Within optB88-vdW, PtTeSeS3 [P-1] (remark: doubtful: it includes the strain energy of another functional's geometry) is found to have a mixing enthalpy with respect to C2/m PtTeSe4 and C2/m PtTeS4 of -0.505 meV per atom.

ordered PtTeSe1.5S2.5 [P1] was studied in optB88-vdW (remark: doubtful: it includes the strain energy of another functional's geometry), where its mixing enthalpy with respect to C2/m PtTeSe4 and C2/m PtTeS4 equals 0.359 meV per atom.

ordered PtTeSe2.5S1.5 [P1] was studied in HSEsol (remark: doubtful: it includes the strain energy of another functional's geometry), where its mixing enthalpy with respect to C2/m PtTeSe4 and C2/m PtTeS4 equals -5.171 meV per atom.